Computed values

Calculations on Mn2Pd9Au [P4/mmm, No. 123] with r2SCAN meta-GGA yield an absolute value of the spin moment μS at the Mn site (SOC included) of 4.18 μ_B.
Calculations on CsK2PuCl6 [R3, No. 146] with r²SCAN+rVV10 yield an absolute value of the spin moment μS at the Pu site (SOC included) of 4.55 μ_B and a total spin magnetization with SOC of 4.85 μB per formula unit.
Calculations on FeTaTe3 [P21/m, No. 11] with r²SCAN+rVV10 yield an absolute value of the spin moment μS at the Fe site (SOC included) of 2.78 μ_B and an absolute value of the spin moment μS at the Ta site (SOC included) of 0.33 μ_B.
With r²SCAN+rVV10, we obtain for LiBaCeTe3 [Cmcm, No. 63] an absolute value of the spin moment μS at the Ce site (SOC included) of 1.04 μ_B.
With r2SCAN meta-GGA, we obtain for Am6WO12 [R-3, No. 148] an absolute value of the spin moment μS at the Am site (SOC included) of 5.12 μ_B and a total spin magnetization with SOC of 35.01 μB per formula unit.
Calculations on LiAc2MoO6 [P21/c, No. 14] with r²SCAN+U yield an absolute value of the spin moment μS at the Mo site (SOC included) of 0.52 μ_B and a total spin magnetization with SOC of 1.00 μB per formula unit.
Calculations on Ta2VRh [P4/mmm] with r2SCAN meta-GGA yield an absolute value of the spin moment μS at the V site (SOC included) of 0.36 μ_B and a total spin magnetization with SOC of 0.30 μB per formula unit.
Calculations on Bi6FeP2O14F2 [C2/c, No. 15] with r²SCAN+U yield an absolute value of the spin moment μS at the Fe site (SOC included) of 3.33 μ_B.
With r2SCAN meta-GGA, we obtain for filled skutterudite SrFe4Sb12 an absolute value of the spin moment μS at the Fe site (SOC included) of 1.47 μ_B.
Calculations on Co3Ni2Ir2 [C2/m, No. 12] with r2SCAN meta-GGA yield an absolute value of the spin moment μS at the Co site (SOC included) of 2.06 μ_B, an absolute value of the spin moment μS at the Ni site (SOC included) of 0.80 μ_B, an absolute value of the spin moment μS at the Ir site (SOC included) of 0.82 μ_B and a total spin magnetization with SOC of 9.01 μB per formula unit.
Calculations on Cs2Li2PaTe4 [C2/m] with r²SCAN+rVV10 yield an absolute value of the spin moment μS at the Pa site (SOC included) of 0.98 μ_B.
Calculations on PbPaBr6 [R-3] with r²SCAN+rVV10 yield an absolute value of the spin moment μS at the Pa site (SOC included) of 0.90 μ_B and a total spin magnetization with SOC of 0.93 μB per formula unit.
Calculations on Tl2CuF4 [I4/mmm] with r²SCAN+U yield an absolute value of the spin moment μS at the Cu site (SOC included) of 0.79 μ_B.
Calculations on Rb2KPuF6 [P21/c] with r²SCAN+U yield an absolute value of the spin moment μS at the Pu site (SOC included) of 4.22 μ_B and a total spin magnetization with SOC of 4.86 μB per formula unit.
With r2SCAN meta-GGA, we obtain for Sr2CmNbO6 [P21/c, No. 14] a magnitude of the Cm spin magnetic moment with spin-orbit coupling of 6.15 μ_B.
With r2SCAN meta-GGA, we obtain for Mn4AuGaC2 [P-6m2, No. 187] an absolute value of the spin moment μS at the C site (SOC included) of 0.29 μ_B.